First-principles data

Formula & Case & Method & Remark & Ionisation energy (from the bulk band edge, mean of both faces) [eV] \\
\hline
a free-standing (-101) film of 8 cation layers cut from monoclinic (P21/c) Hf0.5Zr0.5O2 & Hf and Zr in alternate planes, with 1 × (O replaced by NH) on each face per 35 Å² cell & HSE06 on r2SCAN+rVV10 geometries & this method missed its lab check; sensitive to the arrangement of H; the k-mesh can miss a band edge & 7.04 \\
T-phase (P42/nmc) ZrO₂ (001) film with 4 layers of metal ions and vacuum on both sides & indices based on a 3.6 × 3.6 × 5.2 Å unit cell, bare surfaces & HSE06 on r2SCAN+rVV10 geometries & this method missed its lab check; the k-mesh can miss a band edge & 8.73 \\
free-standing (001) slab of antipolar orthorhombic (Pbca) HfO₂ with 6 cation layers & Miller indices referred to a 10.0 × 5.2 × 5.0 Å cell, 2 HF adsorbed per 52 Å² surface cell on each side & one-shot HSE06 on r2SCAN+rVV10 orbitals and geometries & this method missed its lab check; sensitive to the arrangement of H; the k-mesh can miss a band edge & 9.12 \\